Calculated properties

When ordered Si0.125Ge0.875 [Amm2] (+2% [010] uniaxial strain) is calculated with LDA, the frequency of the lowest Γ-point optical mode (negative values denote imaginary frequencies) is 58.18 cm-1.
We ran PBE+D3 on AgNaClBr [R3m] (+2% equibiaxial strain in (0001)) and found that its frequency of the lowest Γ-point optical mode (negative values denote imaginary frequencies) is 64.40 cm-1.